Q: What does r2SCAN+rVV10 give for the thallium copper sulfide TlCu₃S₂ [C2/m, no. 12]?
A: The density is 7.25 g/cm³, the energy above competing phases is 8 meV/atom and the cohesive energy is 3.77 eV/atom.

Task: estimate the r²SCAN result for the strontium nickel iridium oxide Sr₂NiIrO₅ [P4/mmm, no. 123].
Answer: density 7.11 g/cm³, energy above competing phases 116 meV/atom, cohesive energy 5.14 eV/atom and states at Fermi level 0.37 per eV per atom

Task: estimate the r²SCAN result for the hafnium rhodium silicide Hf₄Rh₇Si₆ [Im3̄m, no. 229].
Answer: density 10.41 g/cm³, energy above competing phases -2 meV/atom, cohesive energy 6.43 eV/atom and states at Fermi level 0.31 per eV per atom

Task: estimate the r2SCAN+rVV10 result for Cu1 O5 P1 V1 [Cc, no. 9].
Answer: density 4.28 g/cm³ and cohesive energy 5.53 eV/atom